Calculated properties

compound, space group, functional, remark, result
Ag2B2Se3S, C2, r²SCAN, signs depend on the cell's orientation, e14 component of the piezoelectric stress tensor -0.14 C/m²; e16 component of the piezoelectric stress tensor -0.12 C/m²; e21 component of the piezoelectric stress tensor -0.27 C/m²; e22 component of the piezoelectric stress tensor -0.05 C/m²; e23 component of the piezoelectric stress tensor 0.20 C/m²; e25 component of the piezoelectric stress tensor 0.07 C/m²
Zr2Al3C4, P63/mmc, r²SCAN, -, Al–C nearest-neighbor distance 1.93 Å; Zr–C nearest-neighbor distance 2.33 Å